DFT results

formula & case & method & isotropic ¹³C hyperfine coupling constant [MHz] & ¹³C anisotropic hyperfine parameter b (A∥ = a + 2b) [MHz] & net spin within the atom's Voronoi cell [electrons] \\
\hline
4H-SiC & F$_{\mathrm{C}}$–As$_{\mathrm{Si}}$ center, 4H polytype, charge +1, spin 1/2, on the hexagonal site of Si and the quasi-cubic site of C, about C1 symmetry, nucleus: C with 3 Si at 1.87 to 1.89 Å and 1 As at 2.00 Å, 4.96 Å from the atom with the most spin & PBEsol on HSE06 geometries & 41.6 & 4.46 & 0.051 \\